YO(NO3) [#54], for T = 300 K by r²SCAN+rVV10 -> median phonon mean free path for heat conduction 6.9 nm, median phonon lifetime (heat-carrying modes) 2.6 ps